{"formula": "amorphous In-Ga mixed oxide with a molar In-to-Ga ratio of 3:1", "case": "13 O atoms (those within 4 Å of the defect) at an O vacancy holding one H (charge +1; as H on metal; the missing O was bonded to 4 In; nearest metals In at 2.1 Å, In at 2.2 Å, In at 2.3 Å, In at 3.0 Å and Ga at 3.3 Å)", "xc": "DFT-r2SCAN", "remark": "not checked against measurements; a learned potential made the glass; without the cell's charged background, about 0.2 eV higher per unit of positive charge", "average initial-state O 1s core-level binding energy shift relative to the same atoms in the defect-free structure [eV]": 0.16}
{"formula": "uncovered (111) face of rhodium", "case": "surface Rh atom (bonded to 9 Rh, and to O of the adsorbate; 0.1 Å above the adsorbate-free surface's top heavy atom) beside intact adsorbed SO2, θ = 1.01 nm⁻²", "xc": "PBEsol ΔSCF on r2SCAN+rVV10 geometries", "Rh 3d5/2 binding energy (referenced to the Fermi level, calibrated to one measured line) [eV]": 307.05, "XPS chemical shift of Rh 3d5/2 from the substrate component [eV]": -0.17}
{"formula": "gas-phase dissociative ionization e⁻ + HfCl3(OPh) → HfCl3⁺ + OPh + 2 e⁻", "xc": "B2GP-PLYP-D3(BJ)//ωB97X-D3(BJ)", "remark": "not checked against measurements; spin-contaminated", "0 K thermochemical limit for the reaction [eV]": 12.64}
{"formula": "model SiOCH: methylated a-SiO2, 2.8 Si-CH3 nm⁻², 1.4 OH nm⁻²", "case": "tetrakis(dimethylamido)titanium adsorbed, slab cell with a surface area of 1.45 nm²", "xc": "HSE06-D3(BJ)//r2SCAN+rVV10", "remark": "not checked against measurements; one patch of a glass that a learned potential made; the slab may have a lower form", "molecular E_ads, negative for exothermic adsorption [eV]": -1.01}
{"formula": "amorphous In-Zn oxide (In:Zn = 2:1)", "case": "O atom (bonded to 4 In; 3.67 Å from the defect) at an O vacancy holding one H (charge +1; as H on metal; the missing O was bonded to 3 In and 1 Zn; nearest metals Zn at 2.2 Å, In at 2.2 Å, In at 2.3 Å, In at 2.3 Å and Zn at 3.4 Å)", "xc": "DFT-r2SCAN", "remark": "not checked against measurements; a learned potential made the glass; without the cell's charged background, about 0.2 eV higher per unit of positive charge; with the core hole its sign may differ", "O 1s XPS binding energy shift (initial-state approximation) referenced to the mean of all O sites in the defect-free film [eV]": 0.06, "O 1s binding energy shift in the initial-state approximation, relative to the same atom without the defect [eV]": 0.27}
{"formula": "ZrO2:Y,Gd (antipolar Pbca, Y = 6.25% of cations, Gd = 6.25% of cations, compensating V_O = 3.12% of O sites)", "case": "zero stress, one Zr28Y2Gd2O62 special quasirandom structure (SQS)", "xc": "r2SCAN+rVV10", "average volume per cation [Å^3]": 34.42}
{"formula": "In-Ga-Zn oxide (amorphous, 3:1:2 metal atomic ratio)", "case": "O atom (bonded to 2 In and 2 Zn; 3.37 Å from the defect) (the lower in coupling of 2 such) at an O vacancy holding one H (charge +1; as H on metal; the missing O was bonded to 3 In; nearest metals In at 2.1 Å, In at 2.2 Å, In at 2.6 Å, Zn at 3.3 Å and Zn at 3.5 Å)", "xc": "HSE06 on r2SCAN geometries", "remark": "such values missed their lab check; a learned potential made the glass", "C_Q (e²qQ/h) of ¹⁷O [MHz]": -1.90}
{"formula": "wurtzite zinc oxide", "case": "Cu substituting for Zn adjacent to a missing Zn atom, charge +1, spin 2, about C1 symmetry, nucleus: O with 3 Zn at 1.90 to 1.91 Å, 3.77 Å from the atom with the most spin", "xc": "DFT-HSE06", "remark": "the ground state is unsure; sensitive to the k-mesh", "¹⁷O principal hyperfine coupling constant (smallest in magnitude) [MHz]": 0.11, "oxygen-17 hyperfine interaction tensor eigenvalue with the middle absolute value [MHz]": -0.26, "largest-magnitude principal value of the ¹⁷O hyperfine tensor [MHz]": -8.40, "core-polarization contribution to the ¹⁷O isotropic hyperfine coupling constant [MHz]": 2.59}
{"formula": "zinc-blende gallium arsenide", "case": "Ti substituting for Ga, most stable geometry for each charge state", "xc": "DFT-r2SCAN", "relaxation volume for q = +1, EF at the VBM [Å^3]": 6.0, "relaxation volume ΔV_rel of the +1 charge state, Fermi energy at the conduction band edge [Å^3]": 23.8, "∂E^f/∂ε_biax, (001) plane, tensile ε > 0, q = +1, EF = VBM [meV/%]": -31, "slope of defect formation energy vs. tensile strain, uniaxial stress along [110], charge +1, Fermi level at the valence band edge [meV/%]": -15}
{"formula": "SiI2 adsorbed on the Si-terminated (112) surface of tetragonal MoSi2", "xc": "optB88-vdW//rev-vdW-DF2", "remark": "the same calculation in rev-vdW-DF2 missed its lab check on binding energies; a pose with a barely broken bond is lower; some starts fell apart, so it may be short-lived", "Gibbs adsorption energy within the harmonic approximation at 200 °C and 10 Pa [eV]": -0.99, "Gibbs adsorption energy within the harmonic approximation at 300 °C and 10 Pa [eV]": -0.71, "Gibbs adsorption energy within the harmonic approximation at 400 °C and 10 Pa [eV]": -0.44}
{"formula": "isolated neutral O–O atom pair", "case": "lowest-lying electronic state obtained", "xc": "scalar-relativistic r2SCAN", "gap from the lowest to the next electron configuration found with the atoms 0.25 Å apart [eV]": 0.50, "gap from the lowest to the next electron configuration found with the atoms 0.3 Å apart [eV]": 0.51, "gap from the lowest to the next electron configuration found with the atoms 0.35 Å apart [eV]": 0.27, "gap from the lowest to the next electron configuration found with the atoms 0.4 Å apart [eV]": 0.21, "gap from the lowest to the next electron configuration found with the atoms 0.45 Å apart [eV]": 0.16, "gap from the lowest to the next electron configuration found with the atoms 0.5 Å apart [eV]": 0.09}
{"formula": "Si(CH3)3-OSiH3 + H2O reaction (aqueous, H2SO4-assisted, Si-O cleavage, low-k OSG cluster model)", "case": "3 additional explicit water molecules, 1 M preassociated etchant, associative pathway", "xc": "B3LYP-D4/C-PCM", "remark": "this method missed its lab check", "rise in G at 25 °C evaluated between the same two points as the ωB97M-V barrier [kJ mol⁻¹]": 95.9}
{"formula": "0.25 ML O(fcc)/Ir(111)-(2×2)", "case": "C atom (in C5MoO5; bonded to O and Mo; C-O 1.14 Å, C-Mo 2.00 Å; one of 2 alike) of reacted Mo(CO)6 (split into C5MoO5 (on Ir and O) and CO (on Ir)), θ = 0.98 nm⁻²", "xc": "r2SCAN ΔSCF on r2SCAN+rVV10 geometries", "remark": "its lab check passed, but had no case like this; other products may be lower", "C 1s binding energy (referenced to the Fermi level, calibrated to one measured line) [eV]": 285.68}
{"formula": "clean (0001) facet of Ru", "case": "reaction Ru(EtCp)(dmpd) → C14H19Ru* + H* (by C-H scission; Ru(EtCp)(dmpd) = (2,4-dimethylpentadienyl)(ethylcyclopentadienyl)ruthenium) at a full inhibitor layer of butanal (bound by butanal → C4H7O* + ½ H2; 3.8 per nm²), slab cell with a surface area of 1.57 nm²", "xc": "rev-vdW-DF2//r2SCAN+rVV10", "remark": "not checked against measurements", "transition-state energy relative to the separated reactants [eV]": 0.85, "activation energy Ea referenced to the adsorbed state [eV]": 1.45, "ΔE‡ shift of the TS level by the inhibitor (inhibited − uninhibited, best site on each) [eV]": 2.01, "reaction energy before product desorption, relative to the separated reactants [eV]": 0.66}
{"formula": "Si–N bond cleavage by HF together with H3O⁺ in the silicon nitride cluster model Si(NH2)3-NHSi(NH2)3 in aqueous solution", "case": "3 additional explicit water molecules, 1 M preassociated etchant, associative pathway", "xc": "ωB97M-V/SMD//B3LYP-D4", "remark": "this method missed its lab check; in ωB97M-V/SMD it lies below a neighboring minimum, so is no barrier from that side", "Gibbs energy of the sixth transition state relative to the separated reactants (H transfer, 25 °C) [kJ/mol]": -127.2}
{"formula": "titanium disilicide", "sg": "Fddd", "case": "P at a vacancy trap on the Ti sublattice, P surrounded by 7 Si and 4 Ti, one Si atom transferred from the Si to the Ti sublattice", "xc": "RPBE on rescaled r2SCAN geometries", "remark": "not checked against measurements; a lower, broken-up form of the interstitial isn't counted", "binding energy Eb between the vacancy and the P interstitial (zero-point vibrations omitted, positive if binding is favourable) [eV]": 2.23, "P–vacancy binding energy (relative to interstitial P, positive for attraction, with r2SCAN ZPE correction) [eV]": 2.23}
{"formula": "the gas-phase ion-pair formation e⁻ + GeMe3(OSiH3) → GeMe2(OSiH3)⁺ + CH3⁻ + e⁻", "xc": "ωB97M-V//ωB97X-D3(BJ)", "remark": "not checked against measurements", "0 K thermochemical limit for the reaction [eV]": 9.84}
{"formula": "pyridine adsorbed on hydroxylated bixbyite Y2O3(111), with 3.1 bridging OH per nm²", "case": "associative (non-dissociative) adsorption at 0.52 nm⁻²", "xc": "ωB97M-V//r2SCAN+rVV10", "remark": "not checked against measurements", "adsorption energy E_ads (negative = exothermic) [eV]": -1.13}
{"formula": "the asymmetric 38.8° grain boundary (-8 -11 10)/(16 -5 -2) (Σ95) in CsCl-type RuAl", "xc": "PBEsol + Landauer transport", "remark": "the same calculation in r2SCAN missed its lab check on pure metals' clean boundaries; a form of nearly equal energy has another resistance", "RA [fΩ m²]": 1.44, "mean reflection coefficient for electrons arriving from the (-8 -11 10) grain [%]": 66.8, "mean reflection coefficient for electrons arriving from the (16 -5 -2) grain [%]": 65.1, "area-normalised Landauer conductance, G/A [×10¹⁵ S/m²]": 0.4589}
{"formula": "an isolated pair of neutral He and O atoms", "case": "lowest electronic state found", "xc": "scalar-relativistic r2SCAN", "energy of the HOMO with the atoms 0.05 Å apart [eV]": -13.89, "energy of the HOMO with the atoms 0.07 Å apart [eV]": -13.63, "energy of the HOMO with the atoms 0.1 Å apart [eV]": -13.10, "energy of the HOMO with the atoms 0.125 Å apart [eV]": -12.67, "energy of the HOMO with the atoms 0.15 Å apart [eV]": -12.31, "energy of the HOMO with the atoms 0.2 Å apart [eV]": -11.81}
{"formula": "a rearranged form of amorphous Al2O3 with OH, after replacing 0.9 OH per nm² by Cl", "case": "1.11 nm² cell", "xc": "r2SCAN+rVV10", "remark": "one patch of a glass that a learned potential made", "E_VBM − E_vac for the upper half of the slab [eV]": -6.19, "LUMO energy of the top half of the slab with respect to the vacuum level [eV]": -1.94}
{"formula": "α-cobalt", "case": "Co-vacancy-assisted migration of Co-site Ti, path: the lowest for long-range travel", "xc": "RPBE", "barrier height for migration [eV]": 0.97}
{"formula": "amorphous In-Ga-Zn oxide (In:Ga:Zn = 2:1:1)", "case": "Ga atom (neighbours O at 1.84, 1.86, 1.90, 2.06 and 2.23 Å; nearest metal Ga at 2.86 Å), defect-free, quenched sample 1", "xc": "DFT-r2SCAN", "remark": "not checked against measurements; a learned potential made the glass", "Ga 1s XPS binding energy shift (initial-state approximation) referenced to the mean of all Ga sites in the defect-free film [eV]": 0.33}
{"formula": "low-k organosilicate glass (SiCOH) with a 2:3 CH3:Si ratio (Si27C18O45H54 supercell)", "case": "reaction Si-O + HCl → Si-Cl + H-O of one molecule with one Si-O bond, mean value for 3 representative bonds", "xc": "PBE0-D3(BJ) on r2SCAN+rVV10 geometries", "remark": "barely checked against measurements; the glass is a bond-switching model; probably about 0.2 eV too low, to judge by coupled cluster on molecules", "transition-state energy relative to the gas-phase molecule and pristine glass [eV]": 1.31, "ΔE‡ relative to the molecule's lowest minimum beside the bond [eV]": 1.69}